Simulation summary

SrO2 (strontium peroxide) (I4/mmm) by DFT-r2SCAN (remark: doubtful) -> reciprocal of the direction-averaged inverse hole effective mass 2.400 m0
Ba1 O3 Ta1 (Pm-3m) by DFT-PBE (remark: doubtful: it includes the strain energy of another functional's geometry) -> enthalpy of formation -2.92 eV/atom
O4 Ti1 V1 (Pnc2) by DFT-r2SCAN -> DOS within ~0.4 eV of E_F 0.256 states/eV per atom, spin polarization around the Fermi energy 99.72 %, maximum site-projected spin moment 1.021 μ_B
ordered Cd0.5Mg0.25Zn0.25S0.5Se0.5 (P3m1), 1/1 superlattice by PBE0@PBE -> computed band gap E_g 3.15 eV
GaSe (gallium selenide), 2D slab, parallel bilayer, Se-on-Ga stacking by rev-vdW-DF2 -> electron affinity (EA) 4.34 eV
ordered In0.5Ga0.5S, 2D slab, parallel bilayer, S-on-Ga stacking by DFT-HSE06 (remark: doubtful) -> electron affinity (EA) 3.87 eV
Ni7Sn4 (P-6m2) by MACE-MPA-0 (machine-learned potential) -> enthalpy of formation -0.18 eV/atom
Ge4 Ni1 Pd1 Pt2 (Pm), 1/1 superlattice by r²SCAN+rVV10 -> DOS within ~0.4 eV of E_F 0.300 states/eV per atom
ordered Ba0.5Sr0.5HfO3 (Fm-3m) by DFT-PBE -> average volume per atom 14.5 Å3/atom
MoSeTe, sheet, two layers, turned 180°, Te over a hollow by rev-vdW-DF2 -> binding energy per unit area between the two layers 0.309 J m-2
As2 I2 S1 Se1 (Pmn21) by PBE+D3(BJ) -> average volume per atom 27.2 Å3/atom
ordered TiTa0.5Nb0.5Mo2 (P21/m), 2/2 superlattice by LDA+SOC (remark: doubtful: it includes the strain energy of another functional's geometry) -> enthalpy of formation -0.06 eV/atom
Al2 As1 P1 S4 Se4 (P-4), 2/2 superlattice by PBE+D3(BJ) -> density 3.301 g/cm3, average distance from each atom to its closest neighbor 2.228 Å, a 5.980 Å, average distance d_avg from P to the 4 nearest atoms 2.168 Å, average distance d_avg from As to the 4 nearest atoms 2.297 Å
C1 N1 Nb1 Ta1 (Pmm2), 4/4 superlattice by DFT-PBE -> average distance d_avg from Ta to the 6 nearest atoms 2.250 Å
ordered In0.5Ga0.5Te, 2D slab, parallel-stacked bilayer, Te on top of Te by PBE+D3(BJ) -> binding energy per unit area between the two layers 0.183 J m-2
InS (indium monosulfide), 2D slab, parallel-stacked bilayer, S on top of S by PET-OMat-S+D3(BJ) (machine-learned potential) -> binding energy per unit area between the two layers 0.174 J m-2